rev-vdW-DF2 predicts that AlCl2 on the Al/Ru-terminated (110) surface of RuAl has a shortest bond from adsorbate Al to surface Ru of 2.42 Å, a shortest bond from adsorbate Al to surface Al of 2.86 Å, a shortest bond from adsorbate Cl to surface Ru of 2.56 Å and a longest Al-Cl bond length within the adsorbate of 2.24 Å.
DD-r²SCAN predicts that vanadium (V, which isn't a vacancy) on Si's site in Si2N2O (space group Cmc21) (net spin 1 μB at charge 0 and 2 μB at charge -1) has a mass-weighted displacement ΔQ between the charge states (0/-1) of 1.47 amu^½ Å and a largest displacement of an atom between the charge states (0/-1) of 0.18 Å.